Simulation summary

Crystal	Space group	Functional	Result
V2C	Pnma	DFT-r2SCAN	elastic constant (C44) 79.5 GPa; elastic constant (C55) 154 GPa; elastic constant (C66) 115 GPa
ReDy₂B₆	Pbam, orthorhombic	DFT-r2SCAN	states at Fermi level with spin-orbit coupling 0.18 per eV per atom
Ni₇Hf	Fm3̄m, cubic	DFT-r2SCAN	reflectance (450 nm) 52 %; reflectance (550 nm) 55 %; reflectance (633 nm) 60 %; reflectance (650 nm) 61 %
GaIn₂Au₄Sr₂	I4/mmm, tetragonal	DFT-r2SCAN	permittivity at 633 nm (ε1) -11; permittivity at 633 nm (ε2) 11